Compound; Case; Theory; Remark; Lower limit of the log10 uptake rate ratio (Cl-terminated SiGe to SiO2) at 500 °C; Lower limit of the log10 uptake rate ratio (Cl-terminated SiGe to SiO2) at 600 °C; Upper limit of log10(uptake rate on Cl-terminated SiGe / uptake rate on SiO2) at 500 °C; Upper limit of log10(uptake rate on Cl-terminated SiGe / uptake rate on SiO2) at 600 °C
Si0.5Ge0.5(100)-(2×1) with one Cl on each dimer atom versus amorphous SiO2 with 4.1 OH per nm²; initial uptake of GeCl4 with no inhibitor, precursor at 10 Pa; transition-state theory on r2SCAN+rVV10 (no better than guessing on published processes); "this method missed its lab check on sticking probabilities; first steps on ideal surfaces, not a film's selectivity; one patch of a glass that a learned potential made; the limits are for a further step that takes 1 s or no time; the reference surface relaxed to a lower form; the slab has a lower form; this approach missed its lab check on selectivity; uptake on Cl-terminated SiGe may be too low; uptake on SiO2 may be too high"; -15.5; -15.2; -13.9; -12.2